Simulation summary

Within HSE06, the vacancy–H complex (v_Si–H_i) in diamond cubic elemental silicon (charge -1, spin 1, about C3v symmetry, nucleus: Si with 4 Si at 2.36 to 2.37 Å, 3.98 Å from the atom with the most spin, mean of 6 alike) (remark: the ground state is unsure; the isotropic part lacks core polarization) is found to have an isotropic HFCC of ²⁹Si of -12.8 MHz and a ²⁹Si anisotropic hyperfine parameter b (with A∥ = a + 2b) of -2.00 MHz.

Within PBEsol on HSE06 geometries, Ti in an interstitial position in beta-trisilicon tetranitride (charge +2, spin 1, about S6 symmetry, nucleus: Si with 4 N at 1.72 to 1.78 Å, 3.47 Å from the atom with the most spin, mean of 6 alike) (remark: the isotropic part lacks core polarization) is found to have an isotropic HFCC of ²⁹Si of -6.84 MHz and a ²⁹Si anisotropic hyperfine parameter b (with A∥ = a + 2b) of -0.48 MHz.

Y on Si's site in alpha-quartz SiO2 in P3221 (charge +1, spin 1, about C1 symmetry, nucleus: Si with 4 O at 1.60 to 1.66 Å, 1.66 Å from the atom with the most spin) was studied in r²SCAN on HSE06 geometries (remark: a lower, rearranged state exists; the isotropic part lacks core polarization), where its isotropic HFCC of ²⁹Si equals 19.7 MHz and its ²⁹Si anisotropic hyperfine parameter b (with A∥ = a + 2b) equals 0.61 MHz.

The C–H complex (C_Si–H_i) in 4H-carborundum (4H polytype, charge 0, spin 1/2, on the hexagonal site of Si, about Cs symmetry, nucleus: Si with 4 C at 1.88 to 1.94 Å, 3.05 Å from the atom with the most spin, mean of 2 alike) was studied in r²SCAN on HSE06 geometries (remark: the isotropic part lacks core polarization), where its isotropic HFCC of ²⁹Si equals -24.3 MHz and its ²⁹Si anisotropic hyperfine parameter b (with A∥ = a + 2b) equals -1.73 MHz.

Within r²SCAN on HSE06 geometries, a missing Si atom in zircon-type hafnium orthosilicate (charge -3, spin 1/2, about Cs symmetry, nucleus: Si with 4 O at 1.62 to 1.63 Å, 3.73 Å from the atom with the most spin) (remark: this charge is never the stable one; the isotropic part lacks core polarization) is found to have an isotropic HFCC of ²⁹Si of -28.0 MHz and a ²⁹Si anisotropic hyperfine parameter b (with A∥ = a + 2b) of -2.96 MHz.